Computed values

| Compound | Case | Method | Nearest-neighbour C–Mo spacing (minimum) [Å] | net Bader charge of the C solute atom [e] | Voronoi volume of the C solute [Å3] |
|---|---|---|---|---|---|
| C interstitial at the asymmetric Σ23 (5 -14 3)/(-5 -13 6) grain boundary in bcc Mo (40.5° misorientation) | MLFF-screened site, rank 43 out of 82 counting from the most stable, areal solute concentration 0.66 atoms/nm² | r²SCAN | 2.02 | -1.44 | 10.6 |